DFT results

MgAgAs-type HoAuSn (110)/cubic GaP (110) interface by r2SCAN+rVV10 with HSE06 band edges (remark: 4f levels left out) → VBO (HoAuSn relative to GaP) 0.848 eV, CBO (HoAuSn relative to GaP) -1.32 eV